[hybrid DFT (HSE06)] Sc3SiSe2 (Immm): calculated energy gap = 0.0 eV
[DFT (r2SCAN)] MgCu6Al (P-6m2), neutral Mg-on-Cu antisite (site 2 of 2), 24-atom cell: mean radial shift ⟨Δr⟩ of the defect's first neighbours (negative if inward) = 0.051 angstrom, greatest distance moved by any host atom = 0.114 angstrom